Computed values

formula  case  functional  remark  Hf 4f7/2 BE shift from the substrate signal [eV]
fluorinated monoclinic HfO<sub>2</sub>(-111) surface (18.3 F/nm²)  surface Hf atom (bonded to 3 O and 4 F, and to O of the adsorbate; 2.1 Å below the adsorbate-free surface's top heavy atom) beside intact adsorbed acetic acid, surface coverage 0.76 nm⁻²  HSE06 ΔSCF on r2SCAN+rVV10 geometries  its lab check passed, but had no case like this; the surface is metastable, as it has a lower form; a bond of the surface opens; less sure for a transition metal in a compound  1.09